Computed values

r²SCAN run on intermetallic La2Ir3AgSn4 (P-4m2) finished: NN Ir–Sn separation = 2.58 Å, NN Ag–Sn separation = 2.70 Å, NN La–Ir separation = 3.46 Å
r²SCAN run on intermetallic LaYPtAg (F-43m) finished: second-order elastic constant C11 = 119 GPa, second-order elastic constant C12 = 63.9 GPa, second-order elastic constant C44 = 10.9 GPa
r²SCAN run on intermetallic Ta2V3Co (R-3m) finished: interband ε_2 at 0.5 eV = 74, interband ε_2 at 0.75 eV = 48, interband ε_2 at 1 eV = 35, interband ε_2 at 1.25 eV = 36, interband ε_2 at 1.5 eV = 37, interband ε_2 at 2 eV = 37
r²SCAN run on intermetallic Ba2AuIn3Sn4 (P-4m2) finished: unscreened Drude plasma energy = 4.52 eV, unscreened plasma energy (minimum over polarisation directions) = 1.68 eV, lowest-energy plasmon = 10.85 eV, plasmonic figure of merit −ε′/ε″ at 633 nm = 0.15, percentage of solar radiation absorbed by an opaque slab = 39 %, VLT (10 nm film) = 21 %
r²SCAN run on intermetallic MgPtSn2 (P2_1/m) finished: interband ε_2 at 3 eV = 15, interband ε_2 at 5 eV = 7.3
r2SCAN+rVV10 run on intermetallic PtAu2In2Bi2 (C2/m) finished: In-site V_zz = 17.3 ×10²¹ V/m², EFG asymmetry parameter η at the In site = 0.31, In NQCC (absolute value) = 323 MHz, highest NQR transition frequency for In = 53.5 MHz, Bi-site V_zz = -21.3 ×10²¹ V/m², EFG asymmetry parameter η at the Bi site = 0.14
r²SCAN run on intermetallic TiW (P4/nmm) finished: ΔH_f = 0.01 eV/atom
r2SCAN+U run on sodium uranium bromide (Na2UBr6) (P-3m1) finished: second-order elastic constant C11 = 26.1 GPa, second-order elastic constant C12 = 10.0 GPa, second-order elastic constant C13 = 10.4 GPa, second-order elastic constant C33 = 22.0 GPa, second-order elastic constant C44 = 8.0 GPa, second-order elastic constant C14 = -1.4 GPa